r2SCAN+D3(BJ) gives triclinic Sb2OSeS (P1) (remark: doubtful: the cells may differ in a second way, such as a distortion that only some of them made, so their differences needn't come from the stated change) a calculated smallest direct gap of 1.106 eV.

HSEsol predicts that rhombohedral P2O3 (R3m) has a calculated smallest direct gap of 5.574 eV.